DFT results

- Sr2AuSn in Amm2, No. 38: MACE-MPA-0 (machine-learned potential) (remark: doubtful: it relaxed to a cell whose proportions differ from the given one's by over 8%) mean atomic volume 33.2 A^3/atom
- YRh2Zn3 in P6/mmm, No. 191: HSE12s+SOC theoretical band gap 0.00 eV
- Sc6Mn3AlGa2C3 in C2/m: r²SCAN density of states within about 0.4 eV of the Fermi energy 0.369 states/eV per atom
- ordered NiGe0.5Si0.5 in P4/nmm, No. 129: rSCAN (remark: doubtful: it includes the strain energy of another functional's geometry) ΔHf -0.27 eV/atom